DFT results

Task: estimate the DFT (PBEsol) result for ordered Sc0.8In0.2N (R-3m).
Answer: lattice parameter a 3.194 Å, c-axis length 38.80 Å, D_calc 5.299 g/cc, average nearest-neighbor distance ⟨d_NN⟩ 2.241 Å, distance from scandium to the closest atom in its first coordination shell 2.219 Å and maximum distance from Sc to its first-shell neighbors 2.250 Å

Q: What does DFT (PBEsol) give for TaNbO5 (Pmm2)?
A: The lattice parameter a is 3.832 Å, the length of lattice vector b is 12.96 Å, the c-axis length is 3.902 Å, the D_calc is 6.066 g/cc and the average nearest-neighbor distance ⟨d_NN⟩ is 1.887 Å.

Q: What does DFT (PBE) give for ordered Cu2Sb0.25As0.75 (Amm2)?
A: The lattice parameter a is 3.863 Å, the length of lattice vector b is 7.774 Å, the c-axis length is 12.02 Å, the D_calc is 7.866 g/cc and the average nearest-neighbor distance ⟨d_NN⟩ is 2.514 Å.

Q: What does DFT (PBE) give for K4Li2AsP (Amm2) (+3% biaxial strain in the (001) plane)?
A: The lattice parameter a is 6.115 Å, the length of lattice vector b is 10.33 Å, the c-axis length is 7.842 Å, the D_calc is 1.851 g/cc, the average nearest-neighbor distance ⟨d_NN⟩ is 2.935 Å and the distance from lithium to the closest atom in its first coordination shell is 2.395 Å.

Task: estimate the DFT (PBE) result for MgSnSeTe (P4/mmm) (+0.75% uniaxial strain along [110]).
Answer: lattice parameter a 4.239 Å, c-axis length 6.102 Å, D_calc 5.295 g/cc, average nearest-neighbor distance ⟨d_NN⟩ 2.984 Å, distance from magnesium to the closest atom in its first coordination shell 2.984 Å and maximum distance from Mg to its first-shell neighbors 3.051 Å

Q: What does DFT (r2SCAN) give for WAl4 (Cm) (-0.5% uniaxial strain along [001])?
A: The lattice parameter a is 5.239 Å, the length of lattice vector b is 17.70 Å, the c-axis length is 5.173 Å, the D_calc is 6.147 g/cc, the average nearest-neighbor distance ⟨d_NN⟩ is 2.607 Å and the distance from aluminum to the closest atom in its first coordination shell is 2.538 Å.
Experimentally, unstrained WAl4 (Cm) has a density of 6.04 g/cm³ (X-ray).

Q: What does DFT (PBEsol) give for KCu3MnS4 (P-43m)?
A: The lattice parameter a is 5.684 Å, the D_calc is 3.734 g/cc, the average nearest-neighbor distance ⟨d_NN⟩ is 2.298 Å, the distance from manganese to the closest atom in its first coordination shell is 2.158 Å and the maximum distance from Mn to its first-shell neighbors is 2.158 Å.

Task: estimate the DFT (PBE) result for ordered In0.5Al0.5N (P3m1) (at 4.5 GPa).
Answer: lattice parameter a 3.303 Å, c-axis length 5.452 Å, D_calc 5.475 g/cc, average nearest-neighbor distance ⟨d_NN⟩ 1.952 Å, distance from aluminum to the closest atom in its first coordination shell 1.865 Å and maximum distance from Al to its first-shell neighbors 1.983 Å

Task: estimate the DFT (PBEsol) result for In2NP (R3m).
Answer: lattice parameter a 3.818 Å, c-axis length 19.15 Å, D_calc 5.658 g/cc and average nearest-neighbor distance ⟨d_NN⟩ 2.267 Å

Task: estimate the DFT (r2SCAN) result for AuSn2Sb2 (C222) (-0.75% uniaxial strain along [100]).
Answer: lattice parameter a 6.362 Å, length of lattice vector b 12.43 Å, c-axis length 6.672 Å, D_calc 8.536 g/cc, average nearest-neighbor distance ⟨d_NN⟩ 2.830 Å and distance from antimony to the closest atom in its first coordination shell 2.830 Å

Q: What does DFT (PBE) give for Fe2Co3Cu3 (P4mm) (+3.6% biaxial strain in the (001) plane)?
A: The lattice parameter a is 3.755 Å, the c-axis length is 6.655 Å, the D_calc is 8.477 g/cc, the average nearest-neighbor distance ⟨d_NN⟩ is 2.462 Å, the distance from copper to the closest atom in its first coordination shell is 2.513 Å and the maximum distance from Cu to its first-shell neighbors is 2.659 Å.

Task: estimate the DFT (PBEsol) result for PtAgCu2 (P2/m) (+2% biaxial strain in the (001) plane).
Answer: lattice parameter a 4.593 Å, length of lattice vector b 2.820 Å, c-axis length 4.674 Å, D_calc 12.61 g/cc, average nearest-neighbor distance ⟨d_NN⟩ 2.635 Å and distance from platinum to the closest atom in its first coordination shell 2.635 Å

Task: estimate the DFT (PBEsol) result for ordered InAs0.75Sb0.25 (Amm2) (-4.5% biaxial strain in the (001) plane).
Answer: lattice parameter a 4.187 Å, length of lattice vector b 8.382 Å, c-axis length 13.00 Å, D_calc 5.865 g/cc, average nearest-neighbor distance ⟨d_NN⟩ 2.626 Å and distance from arsenic to the closest atom in its first coordination shell 2.592 Å

Task: estimate the DFT (PBE) result for Cr3FeSi4 (R3) (+3.6% biaxial strain in the (0001) plane).
Answer: lattice parameter a 6.711 Å, c-axis length 7.675 Å, D_calc 5.395 g/cc, average nearest-neighbor distance ⟨d_NN⟩ 2.341 Å, distance from silicon to the closest atom in its first coordination shell 2.220 Å and maximum distance from Si to its first-shell neighbors 2.974 Å

Q: What does DFT (PBEsol) give for ordered Sc0.75In0.25N (R-3m)?
A: The lattice parameter a is 3.207 Å, the c-axis length is 31.09 Å, the D_calc is 5.499 g/cc, the average nearest-neighbor distance ⟨d_NN⟩ is 2.246 Å, the distance from scandium to the closest atom in its first coordination shell is 2.226 Å and the maximum distance from Sc to its first-shell neighbors is 2.256 Å.

Q: What does DFT (PBE) give for AuSbS2 (C2/m) (at 0.5 GPa)?
A: The lattice parameter a is 6.984 Å, the length of lattice vector b is 3.873 Å, the c-axis length is 7.367 Å, the D_calc is 7.291 g/cc, the average nearest-neighbor distance ⟨d_NN⟩ is 2.638 Å and the distance from gold to the closest atom in its first coordination shell is 2.587 Å.

Q: What does PBE+U give for K2CuNiF6 (P4mm)?
A: The lattice parameter a is 4.086 Å and the c-axis length is 8.126 Å.

Q: What does DFT (r2SCAN) give for ordered Nb0.5Ta0.5Si (Pmm2) (at 2.5 GPa)?
A: The lattice parameter a is 4.633 Å, the length of lattice vector b is 7.494 Å, the c-axis length is 7.097 Å, the D_calc is 8.896 g/cc, the average nearest-neighbor distance ⟨d_NN⟩ is 2.578 Å and the average Nb-site bond length (first coordination sphere) is 2.837 Å.

Q: What does DFT (r2SCAN) give for L12 PtAu3 (+1% uniaxial strain along [111])?
A: The lattice parameter a is 4.080 Å, the D_calc is 19.22 g/cc, the average nearest-neighbor distance ⟨d_NN⟩ is 2.872 Å, the distance from platinum to the closest atom in its first coordination shell is 2.872 Å, the maximum distance from Pt to its first-shell neighbors is 2.899 Å and the average transverse strain is -0.399 %.

Task: estimate the PBE+U result for SrLu2Mn2O7 (C2/m).
Answer: lattice parameter a 5.562 Å, length of lattice vector b 19.31 Å, c-axis length 5.499 Å and angle between the a and c axes of the conventional cell 90.00 °

Task: estimate the DFT (PBE) result for VCo2Si (Fm-3m).
Answer: lattice parameter a 5.671 Å, D_calc 7.173 g/cc and average nearest-neighbor distance ⟨d_NN⟩ 2.455 Å
When it is measured, a = 5.657 Å (Heusler).

Task: estimate the DFT (PBEsol) result for ordered CuCl0.25I0.75 (Cm) (at 2 GPa).
Answer: lattice parameter a 14.96 Å, length of lattice vector b 4.061 Å, c-axis length 6.938 Å, D_calc 5.939 g/cc, average nearest-neighbor distance ⟨d_NN⟩ 2.413 Å and distance from chlorine to the closest atom in its first coordination shell 2.295 Å

Q: What does DFT (PBEsol) give for NiW (Pmm2)?
A: The lattice parameter a is 2.634 Å, the length of lattice vector b is 3.696 Å, the c-axis length is 8.076 Å, the D_calc is 15.37 g/cc, the average nearest-neighbor distance ⟨d_NN⟩ is 2.541 Å and the distance from nickel to the closest atom in its first coordination shell is 2.491 Å.

Task: estimate the DFT (PBE) result for TiNb2CN2 (I4mm).
Answer: lattice parameter a 3.111 Å, c-axis length 13.16 Å, D_calc 7.136 g/cc, average nearest-neighbor distance ⟨d_NN⟩ 2.154 Å, distance from carbon to the closest atom in its first coordination shell 2.073 Å and maximum distance from C to its first-shell neighbors 2.200 Å

Q: What does DFT (PBE) give for ordered CuS0.5Se0.5 (P-6m2)?
A: The lattice parameter a is 3.715 Å, the c-axis length is 5.407 Å, the D_calc is 6.118 g/cc and the average nearest-neighbor distance ⟨d_NN⟩ is 2.520 Å.

Q: What does DFT (PBEsol) give for Pb2ZrTiO6 (Pmm2) (+0.5% biaxial strain in the (001) plane)?
A: The lattice parameter a is 4.027 Å, the length of lattice vector b is 7.972 Å, the c-axis length is 4.242 Å, the D_calc is 7.919 g/cc, the average nearest-neighbor distance ⟨d_NN⟩ is 2.035 Å and the distance from lead to the closest atom in its first coordination shell is 2.471 Å.

Task: estimate the DFT (r2SCAN) result for PdNi3Si4 (Pm) (+1.2% uniaxial strain along [001]).
Answer: lattice parameter a 5.258 Å, length of lattice vector b 3.320 Å, c-axis length 5.824 Å, D_calc 6.451 g/cc, average nearest-neighbor distance ⟨d_NN⟩ 2.305 Å and distance from nickel to the closest atom in its first coordination shell 2.239 Å

Q: What does PBE+U give for TmCrSi2O7 (Cmme)?
A: The lattice parameter a is 7.665 Å, the length of lattice vector b is 13.33 Å and the c-axis length is 4.569 Å.

Task: estimate the DFT (PBEsol) result for NaLaSn2O6 (P4/mmm).
Answer: lattice parameter a 4.020 Å, c-axis length 8.173 Å, D_calc 6.226 g/cc and average nearest-neighbor distance ⟨d_NN⟩ 2.175 Å

Q: What does DFT (r2SCAN) give for Cu4Al3 (C2/m) (-1% biaxial strain in the (001) plane)?
A: The lattice parameter a is 8.404 Å, the length of lattice vector b is 2.711 Å, the c-axis length is 7.831 Å, the D_calc is 6.255 g/cc, the average nearest-neighbor distance ⟨d_NN⟩ is 2.519 Å and the distance from copper to the closest atom in its first coordination shell is 2.482 Å.
Experiment gives unstrained Cu4Al3 (ζ) a density of 5.6 g/cm³.

Q: What does DFT (PBE) give for ordered In0.5Ga0.5P (R3m)?
A: The lattice parameter a is 4.052 Å, the c-axis length is 39.87 Å, the D_calc is 4.331 g/cc, the average nearest-neighbor distance ⟨d_NN⟩ is 2.446 Å, the distance from indium to the closest atom in its first coordination shell is 2.524 Å and the maximum distance from In to its first-shell neighbors is 2.577 Å.

Q: What does PBE+D3(BJ) give for Sb2Te3 (R-3m) (+1% biaxial strain in the (0001) plane)?
A: The lattice parameter a is 4.317 Å, the c-axis length is 29.50 Å, the D_calc is 6.554 g/cc, the average nearest-neighbor distance ⟨d_NN⟩ is 3.045 Å, the distance from tellurium to the closest atom in its first coordination shell is 3.016 Å and the maximum distance from Te to its first-shell neighbors is 3.159 Å.
Experiment gives unstrained Sb2Te3 (R-3m) a density of 6.5 g/cm³ (300 K). Experiment gives unstrained Sb2Te3 (trigonal, R-3m) a = 4.252 Å.